Crystal, Space group, System, Theory, Remark, Electron work function [eV], experiment
marcasite-type RuSb2, Pnnm, "(010) surface, 10.0 Å film", GGA-PBEsol, -, 4.70, -
MoCrSi2, P21, "(001) surface, 14.1 Å film", GGA-PBEsol, -, 4.09, -
Rh (elemental rhodium), -, "(0001) slab, about 11 Å thick, with ruthenium in place of the outermost rhodium", GGA-PBE, -, 5.28, -
FeSb (iron monoantimonide), P6_3/mmc, "(10-10)-oriented surface, 13.7-Å-thick slab", GGA-PBEsol, -, 4.64, -
hcp hafnium metal, P6_3/mmc, "(10-10)-oriented surface, 5.5-Å-thick slab", r²SCAN, -, 4.01, "Hf (P63/mmc): work function = 3.9 eV (commercially pure, 0.2-3% Zr)"
PdNiGe, P4/nmm, "(001) surface, 18.9 Å film", GGA-PBEsol, -, 4.43, -
face-centered cubic cobalt metal, -, "(110)-oriented surface, 7.5-Å-thick slab", DFT-LDA, -, 4.73, "Co (fcc, Fm-3m): work function = 5 eV"
CoNi2Si6, P-3m1, "(11-20) surface, 5.7 Å film", WC, -, 4.89, -
Ta3Ti, Cmmm, "(010)-oriented surface, 7.0-Å-thick slab", GGA-PBE, -, 4.70, -
Ag2PdO2, Immm, "(100) surface, 10.7 Å film", LAK, -, 4.90, -
AuCu3-type Sn3Y, -, "(111)-oriented surface, 5.4-Å-thick slab", r²SCAN, doubtful, 3.97, -
MgCuO2, I41/amd, "(001) surface, 6.8 Å film", PW91, -, 4.41, -